At the HSE level, a Ti-for-Al substitution (Ti_Al) in rhombohedral AlF3 (remark: this charge state isn't settled) shows a distance from the Ti atom to its nearest neighbour, F (charge +1) of 1.85 Å, a displacement of the Ti atom from the lattice site (charge +1) of 0.00 Å, a distance from the Ti atom to its nearest neighbour, F (charge 0) of 1.92 Å, a displacement of the Ti atom from the lattice site (charge 0) of 0.00 Å, a distance from the Ti atom to its nearest neighbour, F (charge -1) of 2.04 Å and a displacement of the Ti atom from the lattice site (charge -1) of 0.00 Å.